fluorinated (0001) surface of wurtzite ZnO (5.6 bridging fluorine atoms per nm²) after exchanging 3.7 oxygen atoms per nm² for 2 fluorine atoms apiece, lateral cell area of 1.08 nm² by r²SCAN+rVV10 (remark: from a provisional projection; the polar slab has an unscreened field) => initial average ICOHP of the back bonds to fluorine and oxygen left intact by the modification, for surface zinc that binds 1 of the introduced fluorine atoms -1.98 eV, ICOHP_avg of unbroken back bonds to F and O (modified surface, surface Zn bonded to 1 added F) -2.06 eV
a rearranged form of fluorinated β-Ga2O3(010), with terminal F and bridging F, after adsorbing 2.9 HF per nm², 1.37 nm² cell by r²SCAN+rVV10 (remark: a rebuilt layer, which a real surface needn't reach; from a provisional projection) => initial average ICOHP of the back bonds to fluorine and oxygen left intact by the modification, for surface gallium that binds 1 of the introduced fluorine atoms -4.30 eV, ICOHP_avg of unbroken back bonds to F and O (modified surface, surface Ga bonded to 1 added F) -4.39 eV
rearranged surface-fluorinated m-HfO₂(-111) slab bearing F, with a further 2 F substituted for each of 2.3 O atoms per nm², lateral cell area of 1.31 nm² by r²SCAN+rVV10 (remark: a rebuilt layer, which a real surface needn't reach; from a provisional projection) => initial average ICOHP of the back bonds to fluorine and oxygen left intact by the modification, for surface hafnium that binds 1 of the introduced fluorine atoms -3.92 eV, ICOHP_avg of unbroken back bonds to F and O (modified surface, surface Hf bonded to 1 added F) -3.80 eV
rearranged, fluorinated (110) surface of rutile TiO₂ with terminal and bridging fluorine, after adsorbing 7.0 molecules of HF per square nanometer, lateral cell area of 1.15 nm² by r²SCAN+rVV10 (remark: a rebuilt layer, which a real surface needn't reach; from a provisional projection; sensitive to the slab's thickness) => initial average ICOHP of the back bonds to fluorine and oxygen left intact by the modification, for surface titanium that binds 1 of the introduced fluorine atoms -3.85 eV, ICOHP_avg of unbroken back bonds to F and O (modified surface, surface Ti bonded to 1 added F) -4.52 eV